First-principles data

crystal	symmetry	case	functional	remark	result	measured
uranium bismuth oxide (UBi₂O₆)	P3̄m1, trigonal	+2% equibiaxial strain in (0001)	HSE06	-	computed energy gap 2.73 eV	-
Li-Cu compound LiCu₃	Pm3̄m, cubic	-	PET-MAD-S 1.6 (machine-learned potential)	-	average volume per atom 11.5 Å^3/atom	-
strontium metasilicate (SrSiO₃)	Pm3̄m, cubic	-0.5% equibiaxial strain in (001)	LDA	-	computed Eg^dir 3.959 eV	-
rutile vanadium dioxide	-	strained +4.5% in shear between [001] and [100]	PBEsol	-	electronic DOS in a window of about ±0.2 eV centered on the Fermi energy 0.513 states/eV per atom; spin polarisation of the electronic states near the Fermi level 82.42 %; largest local magnetic moment (spin contribution) 1.015 μB; strain energy 8.205 meV per atom; shear stress 6.015 GPa	-
beryllium cadmium sulfide (BeCd₆S₇)	R3, rhombohedral	-	r2SCAN	-	average volume per atom 23.4 Å^3/atom	-
C₁₃H₁₀N₄S₅	C2, monoclinic	pressure: 0.5 GPa	r2SCAN+D3(BJ)	-	b lattice parameter 5.585 angstrom; lattice parameter c 6.629 angstrom; crystallographic density Dx 1.688 g cm⁻³; average nearest-neighbor distance 1.233 angstrom; shortest N–neighbor distance in the first coordination shell 1.019 angstrom; longest center-to-vertex distance in the N coordination polyhedron 1.447 angstrom	-
indium gold aluminum antimonide (In₃AuAl₂Sb₆)	Pmm2, orthorhombic	cell parameters taken from In₃GaAl₂Sb₆	BLYP	-	electronic DOS in a window of about ±0.4 eV centered on the Fermi energy 0.378 states/eV per atom	-
Mg3Ag2P2Te	P4/mmm	-	PBEsol	-	average volume per atom 19.5 Å^3/atom	-
Sb₄SiTe₇	P3̄m1, trigonal	-2.4% equibiaxial strain in (0001)	HSE12s	-	computed energy gap 0.22 eV	-
O₆SbSrV	P1̄, triclinic	ordered P1̄ structure with 67% unlike-atom pairs	PBEsol	-	average volume per atom 13.9 Å^3/atom	-
Mo-Au compound Mo₃Au₅	Pmm2, orthorhombic	-	PBEsol	-	computed energy gap 0.00 eV	-
Sc2Zr3Co2	C2/m	at 4.5 GPa	HSE06	-	computed energy gap 0.00 eV	-
K4BeAsP	R3m	-	PET-OMAD-S (machine-learned potential)	-	second-order elastic constant C44 2.92 GPa; Poisson's ratio (Hill) 0.331; polycrystalline longitudinal sound velocity 3.594 km/s; polycrystalline transverse sound velocity 1.808 km/s; ΘD (elastic) 189.4 K	-
Au-Al compound Au₅Al₂	C2/c, monoclinic	cell parameters taken from Cd₅Al₂	r2SCAN	-	electronic DOS in a window of about ±0.4 eV centered on the Fermi energy 0.323 states/eV per atom	-
MgGeSbAs	Ama2	C2 order with 58% unlike pairs	r2SCAN	-	crystallographic density Dx 4.329 g cm⁻³; average nearest-neighbor distance 2.539 angstrom; lattice parameter a 8.750 angstrom; b lattice parameter 8.669 angstrom; lattice parameter c 11.88 angstrom	-
Mo2Al3	I4/mmm	at 4.5 GPa	PBEsol	-	reflectivity at 589 nm 56.28 %; 589 nm refractive index 3.074; imaginary refractive index (589 nm) 3.396; 193 nm refractive index 1.972; imaginary refractive index (193 nm) 2.981	-
Mg-Ir-Ga compound MgIr₂Ga₂	P4/mbm, tetragonal	-	MACE-MPA-0 (machine-learned potential)	without LO-TO splitting	top zone-centre optical mode 245 cm-1	-
α-cristobalite germanium dioxide	-	-	PBEsol	-	lattice parameter a 4.983 angstrom; lattice parameter c 7.190 angstrom; crystallographic density Dx 3.893 g cm⁻³; average nearest-neighbor distance 1.754 angstrom; shortest O–neighbor distance in the first coordination shell 1.754 angstrom; longest center-to-vertex distance in the O coordination polyhedron 1.758 angstrom	a = 4.99, c = 7.06 Å (α-cristobalite type); GeO2 (rutile, P42/mnm): density 6.26 g/cm³ (X-ray)
V-Ru-Ni compound V₅Ru₄Ni	P4/mmm, tetragonal	-	PET-OMat-S (machine-learned potential)	-	bulk elastic modulus 223 GPa	-
C15 Pt₂Yb	-	-	r2SCAN	doubtful: two programs disagree under PBEsol	formation enthalpy -1.26 eV/atom	-
AuIS₂	C222₁, orthorhombic	-	SCAN+rVV10	-	formation enthalpy -0.16 eV/atom	-
ZrRuZn5	P4/mmm	-	PBEsol	-	electronic DOS in a window of about ±0.2 eV centered on the Fermi energy 0.613 states/eV per atom	-
Ba₂GeO₆Pb	P4/mmm, tetragonal	-	optB86b-vdW	-	average volume per atom 14.4 Å^3/atom	-
barium scandium bismuth oxide (Ba₂ScBiO₆)	Fm3̄m, cubic	-	MACE-MPA-0 (machine-learned potential)	-	bulk elastic modulus 116 GPa	-